Computed values

Ge3Si3N8 (Cc), C replacing N (site 1 of 8), sublattice concentration 1/16 by PBE -> lattice parameter along the a axis 8.133 Å, lattice constant b 13.94 Å, unit-cell parameter c 5.850 Å, mean dopant-site bond length (CN = 3) 1.882 Å, ΔV_atom/V_atom 1.196 %